Lu2Sc2S4Br3Cl (Fmm2) by r2SCAN (remark: doubtful: it includes the strain energy of another functional's geometry) → energy of mixing from LuScS2Br2 and LuScS2Cl2 in the Pmm2 structure 2.598 meV/atom
LuScS2BrCl (Pmm2) by optB86b-vdW (remark: doubtful: it includes the strain energy of another functional's geometry) → energy of mixing from LuScS2Br2 and LuScS2Cl2 in the Pmm2 structure 4.592 meV/atom